Simulation summary

[r2SCAN+rVV10] clean Si(001)-(2×1) surface, band of the Si-H stretch of SiH bonded to three Si (one mode per cell) at the reacting site after the step SiHCl3(g) → SiCl3* + H* (at the two atoms of one dimer (bare Si and bare Si)), lateral cell size 2.4 nm² (remark: the product may have lower forms): ω_harm = 2168 cm-1, anharmonic wavenumber ν̃_anh (Morse approximation) = 2088 cm-1, harmonic vibrational frequency upon H-to-D isotopic substitution = 1560 cm-1
[rev-vdW-DF2] hydroxylated (101) face of α-cristobalite SiO2 with 4.9 OH nm⁻² present as single silanols, band of the antisymmetric C-H stretch of CH2 bonded to two C (mixed with the antisymmetric C-H stretch of CH2 bonded to C and Si; one mode per cell) at the reacting site after the step O-H* + Si(nPr)Cl3 → O-Si(nPr)Cl2* + HCl, lateral cell size 1.6 nm² (remark: such values missed their lab check in r2SCAN+rVV10; the product may have lower forms): ω_harm = 2978 cm-1